Calculations on Na3LaEr2S6 (C2/m) with r²SCAN yield an electron effective mass along the b axis of 0.56 m0, an electron effective mass at 7° from the a axis of 0.58 m0 and an electron effective mass in a direction tilted 7 degrees from the perpendicular to the ab plane of 0.72 m0.
With r²SCAN, we obtain for Al10Ge2O19 (Cmc21) a c-axis electron effective mass of 0.54 m0, a me*[100] of 0.55 m0 and an electron effective mass along the b axis of 2.1 m0.
Calculations on CsCaYF6 (Imma) with r²SCAN yield an electron effective mass along the b axis of 0.56 m0, a me*[100] of 0.61 m0 and a c-axis electron effective mass of 0.62 m0.
With r2SCAN+rVV10, we obtain for Rb3Mg2Br7 (Cmmm) a me*[100] of 0.33 m0, a c-axis electron effective mass of 0.34 m0 and an electron effective mass along the b axis of 0.75 m0.
With r²SCAN, we obtain for Na2LiTlF6 (P21/c) an electron effective mass in a direction tilted 10 degrees from the perpendicular to the ab plane of 0.86 m0, an electron effective mass along the b axis of 0.91 m0 and an electron effective mass at 10° from the a axis of 0.93 m0.
Calculations on Sr2BiTaO6 (C2/m) with r²SCAN yield a me* (⊥ ab) of 0.43 m0, an electron effective mass along the b axis of 0.46 m0 and a me*[100] of 1.0 m0.
Calculations on C5H4CaN2O5 (P21/c) with r2SCAN+rVV10 yield a c-axis electron effective mass of 1.5 m0, an electron effective mass along the b axis of 3.3 m0 and a conduction-band effective mass along the bc-plane normal of 21 m0.
With r2SCAN+U, we obtain for CdSnVF6 (P-31c) an electron effective mass in the ab plane of 0.75 m0 and a c-axis electron effective mass of 0.67 m0.
Calculations on BaAg2TiS4 (I222) with r²SCAN yield a c-axis electron effective mass of 0.52 m0, a me*[100] of 2.7 m0 and an electron effective mass along the b axis of 3.0 m0.
With r²SCAN, we obtain for Sr2MgZrS5 (Cmc21) a me*[100] of 0.28 m0, a c-axis electron effective mass of 1.6 m0 and an electron effective mass along the b axis of 8.6 m0.
With r²SCAN, we obtain for SrSnTeO6 (P312) an electron effective mass in the ab plane of 0.41 m0 and a c-axis electron effective mass of 0.57 m0.
Calculations on Cs2K2IrO6 (C2/m) with r²SCAN yield an electron effective mass at 15° from [10−1] of 3.3 m0, an electron effective mass at 16° from [101] of 5.7 m0 and an electron effective mass along the b axis of 21 m0.
Calculations on NpTiCl6 (C2/m) with r2SCAN+U+rVV10 yield an effective mass of electrons in the [101] direction of 0.67 m0, an electron effective mass at 2° from [10−1] of 5.6 m0 and an electron effective mass along the b axis of 6.8 m0.
Calculations on C6H6AsBrO3 (P21/c) with r2SCAN+rVV10 yield an electron effective mass at 9° from the normal to the bc plane of 8.2 m0, a me* at 9° from c of 9.8 m0 and an electron effective mass along the b axis of 11 m0.
With r2SCAN+rVV10, we obtain for C16H13NO4 (P-1) an electron effective mass at 13° from the a axis of 12 m0 and an electron effective mass at 14° from [111] of 42 m0.
With r2SCAN+rVV10, we obtain for C18H18N2O8 (P-1) an electron effective mass at 19° from [1−10] of 0.89 m0 and an electron effective mass at 5° from [110] of 2.6 m0.
Calculations on C12H16CoN2O8 (Imm2) with r2SCAN+rVV10 yield a c-axis electron effective mass of 3.5 m0.
Calculations on RbY(SeO3)2 (Pnma) with r²SCAN yield an electron effective mass along the b axis of 2.3 m0, a c-axis electron effective mass of 4.7 m0 and a me*[100] of 8.0 m0.
With r2SCAN+U+rVV10, we obtain for NiPuBr6 (C2/m) an electron effective mass at 3° from [10−1] of 6.3 m0.
With r²SCAN, we obtain for PbO2 (I41/amd) an electron effective mass in the ab plane of 0.26 m0 and a c-axis electron effective mass of 0.16 m0.
With r2SCAN+U, we obtain for Na2FeCl2F4 (C2/m) an electron effective mass at 2° from the a axis of 9.7 m0.
With r2SCAN+rVV10, we obtain for Sr4PBr5 (C2/m) an electron effective mass along the b axis of 0.32 m0, a c-axis electron effective mass of 0.42 m0 and a conduction-band effective mass along the bc-plane normal of 8.0 m0.
Calculations on BiVO(PO4) (P-1) with r2SCAN+U yield an electron effective mass at 13° from [1−10] of 1.3 m0, an electron effective mass at 22° from [110] of 1.6 m0 and a me* at 16° from c of 2.5 m0.
With r2SCAN+rVV10, we obtain for Cs2UO2Se2 (C2/m) an electron effective mass along the b axis of 3.2 m0.
With r2SCAN+rVV10, we obtain for C18H16BNO4 (Cc) an effective mass of electrons in the [101] direction of 15 m0 and an electron effective mass at 28° from [10−1] of 34 m0.
With r²SCAN, we obtain for CsPaV2O8 (P-3m1) an electron effective mass in the ab plane of 1.5 m0 and a c-axis electron effective mass of 23 m0.
Calculations on LiMn4O8 (P212121) with r2SCAN+U yield a c-axis electron effective mass of 3.2 m0, a me*[100] of 4.8 m0 and an electron effective mass along the b axis of 5.7 m0.
With r2SCAN+rVV10, we obtain for NdH2Br (R-3m) an electron effective mass in the ab plane of 0.71 m0 and a c-axis electron effective mass of 1.3 m0.
Calculations on SrHCl (P4/nmm) with r²SCAN yield an electron effective mass in the ab plane of 0.48 m0 and a c-axis electron effective mass of 0.79 m0.
Calculations on Sr2BrClF2 (P4mm) with r²SCAN yield an electron effective mass in the ab plane of 0.45 m0 and a c-axis electron effective mass of 0.93 m0.
Calculations on Ca3MnN3 (Cmcm) with r²SCAN yield a c-axis electron effective mass of 0.73 m0, a me*[100] of 1.0 m0 and an electron effective mass along the b axis of 3.4 m0.
Calculations on CsBaPaS4 (I4mm) with r2SCAN+rVV10 yield an electron effective mass in the ab plane of 2.1 m0.